Calculated properties

Task: estimate the DFT (LDA) result for the (11-20) surface of PbCdSeTe in R3m (8.7 Å film).
Answer: electron affinity (EA) 3.8 eV

Task: estimate the PBE+D3(BJ) result for a sheet of PtSTe in P63mc (3 layers).
Answer: computed energy band gap 0.0 eV

When bulk Si3N4 (c (cubic), Fd-3m) is measured, the band gap is 4.8 eV.
Task: estimate the PBEsol+D3(BJ) result for the β-Si3N4 (0001) surface (thickness t = 5.8 Å).
Answer: computed minimum vertical band gap 2.349 eV

Q: What does DFT-PBEsol give for the Li2O (110) surface in Fm-3m (thickness t = 14.7 Å) (remark: doubtful: it includes the strain energy of another functional's geometry)?
A: The specific surface energy is 1.0 J m-2.

Q: What does MACE-MPA-0 (machine-learned potential) give for Si3GeO8 in P-4m2?
A: The V/N is 18 Å³/atom.

Task: estimate the DFT-PBE result for neutral Al(Ga) in AlGaIn2O6 in R3 (vs. pure elements, 40 atoms/cell).
Answer: defect formation enthalpy ΔHf -2.8 eV

Q: What does SevenNet-l3i5 (machine-learned potential) give for the Ni2PtFe (11-20) surface in P-6m2 (thickness t = 6.6 Å)?
A: The specific surface energy is 2.0 J m-2.

Task: estimate the DFT-r2SCAN result for Bi(Ta) in a sheet of SnTaS4 (site fraction 1/6) (remark: doubtful).
Answer: substitution energy 2.2 eV